| Formula | Space group | System | measured | Method | Remark | Result |
|---|---|---|---|---|---|---|
| BiSb<sub>3</sub>Te<sub>6</sub> | Cm, No. 8 | neutral Te-on-Sb antisite defect (Te<sub>Sb</sub>) (site 2 of 3), 30-atom supercell, referenced to the pure elements | - | PBE+D3(BJ) | - | E<sub>f</sub> 0.75 eV |
| CoPtGeSi | P21 | (100) surface, 4.8 Å film | - | r²SCAN | doubtful: it includes the strain energy of another functional's geometry | surface energy per unit area 0.79 J/m^2 |
| rock salt chromium(II) telluride | - | (001) facet, 17.2 Å thick film | - | r2SCAN+rVV10 | - | electronic DOS in a window of about ±0.2 eV centered on the Fermi energy 0.398 states/eV per atom; spin polarisation in the vicinity of the Fermi level 100 %; largest atomic spin magnetic moment 4.020 μ_B |
| carbon dioxide | P3<sub>1</sub>21, No. 152 | Al-for-C substitution (Al<sub>C</sub>), 1 out of 18 | - | r²SCAN | - | lattice parameter along the a axis 4.123 Å; unit cell dimension c 4.629 Å; average nearest-neighbor distance at the 4-coordinate dopant site 1.692 Å; relative variation of the volume per atom 4.750 % |
| A-type lutetium(III) oxide | P-3m1, No. 164 | (0001) facet, 11.5 Å thick film | Lu2O3 (Ia-3): electron affinity 2 eV | r²SCAN | - | E<sub>vac</sub> − E<sub>CBM</sub> 2.43 eV |
| Ga4AlAs5 | Cm | (11-20) surface, 4.0 Å film | - | PBEsol | - | surface energy per unit area 0.58 J/m^2 |
| ordered Hf<sub>0.25</sub>Zr<sub>0.75</sub>SiS | I4mm, No. 107 | - | - | LAK | - | calculated E<sub>LUMO</sub> − E<sub>HOMO</sub> 0.000 eV |
| KSi3P3 | Pnma | - | - | PBE | - | E<sub>form</sub> -0.27 eV atom⁻¹ |